First-principles data

[DFT (PBEsol)] rhombohedral InCsI2 (R-3m): bulk modulus B = 14 GPa
[r2SCAN meta-GGA] La2HfZrN2O4 (C2): average electron effective mass = 0.68 m_0
[HSE06 hybrid DFT] rhombohedral ordered Hg0.4Zn0.6S (R3m), uniaxially strained by -1% along [11-20]: lowest zone-centre optic mode frequency (negative when imaginary) = 25.08 1/cm
[r2SCAN meta-GGA] monoclinic HfSnSi2O8 (P2/m): E_form = -2.75 eV atom⁻¹
[OFR2] MgV2Rh3 (P4/mmm): N(E) within ~0.2 eV of EF = 0.856 states/eV per atom, spin polarisation near the Fermi level = 17.96 %, maximum local spin moment = 0.745 Bohr magnetons
[MACE-MPA-0 (machine-learned potential)] trigonal Al2Ni2Ge (P-3m1): isotropic shear modulus μ (Hill approximation) = 74.66 GPa, modulus of elasticity (Hill average) = 190.5 GPa, elastic stiffness c11 = 225.1 GPa, elastic stiffness c12 = 97.63 GPa, elastic stiffness c13 = 85.54 GPa, elastic stiffness c33 = 290.6 GPa
[HSE06 hybrid DFT] tetragonal AlGa2ZnBa (I-4m2), uniaxially strained by -1% along [001]: N(E) within ~0.2 eV of EF = 0.280 states/eV per atom, E_strain = 0.547 meV per atom, axial stress under uniaxial loading (tensile positive) = -0.774 GPa
[HSE06 hybrid DFT] rhombohedral Ga5N3As2 (R3m), (10-10) in-plane biaxial strain of -2%: computed band gap Eg = 0.00 eV